DFT results

amorphous In-Zn oxide (In:Zn = 1:2), O atom (of a hydroxyl; neighbours In at 2.17 Å (which has 5 O), In at 2.33 Å (6 O), In at 2.34 Å (5 O); H at 0.970 Å; 0.97 Å from the defect) at interstitial H (charge +1; as a hydroxyl; nearest metals In at 2.5 Å, In at 2.5 Å, In at 2.6 Å, In at 2.7 Å and In at 3.5 Å) | HSE06 on r2SCAN geometries (remark: such values missed their lab check; a learned potential made the glass; includes a lasting rearrangement of the glass) | quadrupole coupling C_Q of ¹⁷O: -5.19 MHz | field-gradient asymmetry η: 0.29
Hf on Si's site near the interface of monoclinic HfO2(001) on amorphous SiO2, 2.6 Å into the amorphous SiO2 from interface 2, at a site bonded to 4 O | TASK (remark: one site in one model; includes a wider rearrangement of the stack; involves a charge at which the stack's own anions bond to each other; its depth differs with its charge; the same calculation in HSE06 missed its lab check) | transition level above valence band of monoclinic HfO2 (+2/0): 0.53 eV